{"compound": "O_i near the a-ZrO2/a-Al2O3 interface", "system": "3.2 Å inside a-ZrO2 from interface 2, coordinated by 2 O (q = +2) or 3 Zr (q = -2), E_F = E_V of a-ZrO2, O2 molecule reference", "method": "r²SCAN", "remark": "one site in one model; the defect moves or rebonds away from this site; its depth differs with its charge; not checked against measurements", "defect formation energy in charge state -1 [eV]": 1.77}
{"compound": "CH3CH2CH2CH on the Mo/Si-terminated (110) surface of tetragonal MoSi2", "method": "optB88-vdW//rev-vdW-DF2", "remark": "the same calculation in rev-vdW-DF2 missed its lab check", "formation energy referenced to gas-phase CH4 and H2 [eV]": 2.14}
{"compound": "HCOO adsorbate on Ru(10-15) precovered with acetylacetonate (acac) at an areal density of 1.8 nm⁻²", "system": "1.69 nm² cell, acac: acetylacetonate", "method": "rev-vdW-DF2", "remark": "this method missed its lab check on clean surfaces", "formation energy w.r.t. H2O(g) + CH4(g) + H2(g) [eV]": -0.13}
{"compound": "Al(CH3CH(CH2)CH3)(hfac) adsorbed on Al/Cu-terminated η2-CuAl(001) (axes b < c < a)", "system": "hfac: hexafluoroacetylacetonate", "method": "RPBE//rev-vdW-DF2", "remark": "the same calculation in rev-vdW-DF2 missed its lab check", "formation energy relative to Al(s), CH4(g), H2O(g), HF(g) and H2(g) [eV]": 11.92}
{"compound": "SiOC(CF3)(CHC(CF3)(O)) adsorbed on Ir(100)", "method": "RPBE//rev-vdW-DF2", "remark": "the same calculation in rev-vdW-DF2 missed its lab check; some starts fell apart, so it may be short-lived", "ΔE_f (references: H2O(g), CH4(g), SiH4(g), HF(g), H2(g)) [eV]": 9.40}
{"compound": "nitrogen interstitial (N_i) in the vicinity of the Si(001)–SiO2 interface (structural model 2)", "system": "1.3 Å from interface 1 into the Si, 3×Si bonds at Q = +1, 3×Si bonds at Q = -1, E_F at Si valence-band top, chemical potential from the isolated N2 molecule", "method": "HSE", "remark": "one site in one model; includes a wider rearrangement of the stack; the defect moves or rebonds away from this site; not checked against measurements", "defect formation energy in charge state 0 [eV]": 0.02, "defect formation energy in charge state -1 [eV]": 0.83}
{"compound": "In vacancy close to the interface between Al2O3 and the In-terminated InP(001) surface", "system": "9.4 Å into the InP from interface 2, the lower cation-terminated (001) face of InP against Al2O3, at a site bonded to 4 P, Fermi level at the VBM of InP, against tetragonal In", "method": "r²SCAN", "remark": "one site in one model; not checked against measurements", "defect formation energy in charge state -2 [eV]": 5.32, "defect formation energy in charge state -3 [eV]": 6.09}
{"compound": "Pt(C2H5)F5 adsorbed on Pt(111)", "method": "optB88-vdW//rev-vdW-DF2", "remark": "the same calculation in rev-vdW-DF2 missed its lab check", "E_f (vs. Pt(s), CH4(g), HF(g), H2(g)) [eV]": 4.32}
{"compound": "RhCp adsorbed on Rh(100)", "method": "rev-vdW-DF2", "remark": "this method missed its lab check", "formation energy relative to Rh(s), CH4(g) and H2(g) [eV]": 4.41}
{"compound": "gallium on the arsenic site near the Al2O3/In0.5Ga0.5As(110) interface", "system": "5.1 Å into the In0.5Ga0.5As from interface 1, the upper (110) face of In0.5Ga0.5As against Al2O3, at a site bonded to 2 Ga + 2 In, Fermi level at the VBM of In0.5Ga0.5As, against α-Ga and grey As", "method": "r²SCAN", "remark": "one site in one model; not checked against measurements", "defect formation energy in charge state +2 [eV]": 2.88, "defect formation energy in charge state +1 [eV]": 2.45, "defect formation energy in charge state 0 [eV]": 2.28, "defect formation energy in charge state -1 [eV]": 2.37, "defect formation energy in charge state -2 [eV]": 2.77}
{"compound": "amorphous indium gallium zinc oxide (In:Ga:Zn = 1:3:6 in atomic ratio) with interstitial oxygen", "system": "site-averaged, Fermi level at the conduction band minimum (n-type limit), ½O2 reference", "method": "HSE06 (relaxed in HSE06)", "remark": "a learned potential made the glass; not checked against measurements, and a related check on crystals missed", "formation energy in charge state -1 [eV]": 0.12}
{"compound": "interstitial F in amorphous Ga-Zn oxide (Ga:Zn = 1:1)", "system": "at a site where it rests at charge -1 as a fluoride ion, with F bonded to Ga at 1.88 Å, Zn at 2.14 Å, Fermi level at the conduction band minimum, against ½F2", "method": "HISS", "remark": "a learned potential made the glass; not checked against measurements; one site in one model", "formation energy in charge state -1 [eV]": -4.18}